PdCuBaF6 (C2) by DFT-HSE06 -> calculated energy band gap 4.10 eV